Computed values

- amorphous In-Ga-Zn oxide (In:Ga:Zn = 2:2:1), O atom (bonded to 1 In and 2 Ga; 3.73 Å from the defect) at interstitial H (charge -1; as a hydroxyl; nearest metals In at 2.6 Å, Ga at 2.7 Å, In at 2.8 Å, In at 2.9 Å and In at 2.9 Å): HSE06 on r²SCAN geometries (remark: such values missed their lab check; a learned potential made the glass; the structure isn't a minimum in HSE06; metals trap two of the electrons, and in HSE06 such forms are almost never as stable as charge +1; includes a lasting rearrangement of the glass) ¹⁷O quadrupole coupling C_Q (eQV_zz/h) -2.91 MHz
- amorphous indium-zinc oxide (1:3 In:Zn), O atom (bonded to 4 Zn at 1.98 to 2.14 Å), defect-free, melt-quenched sample 1: DFT (r2SCAN) (remark: such values missed their lab check; a learned potential made the glass) ¹⁷O quadrupole coupling C_Q (eQV_zz/h) -1.83 MHz, electric-field-gradient (EFG) asymmetry η 0.67
- amorphous 2:1:1 indium-gallium-zinc oxide, O atom (bonded to 1 In and 2 Ga; 3.10 Å from the defect) at an O vacancy (charge 0; the missing O was bonded to 2 In and 2 Zn; nearest metals In at 1.3 Å, In at 1.8 Å, Zn at 2.3 Å, Zn at 2.7 Å and Ga at 3.5 Å): DFT (r2SCAN) (remark: such values missed their lab check; a learned potential made the glass; includes a lasting rearrangement of the glass) ¹⁷O quadrupole coupling C_Q (eQV_zz/h) 4.96 MHz, electric-field-gradient (EFG) asymmetry η 0.72
- low-density amorphous InGaZnO4 (5.53 g/cm³), O atom (bonded to 2 In and 2 Zn; 3.26 Å from the defect) at an O vacancy (charge 0; the missing O was bonded to 3 In; nearest metals In at 1.8 Å, In at 2.3 Å, In at 2.3 Å, Ga at 3.6 Å and Zn at 3.6 Å): HSE06 on r²SCAN geometries (remark: such values missed their lab check; a learned potential made the glass) ¹⁷O quadrupole coupling C_Q (eQV_zz/h) -2.07 MHz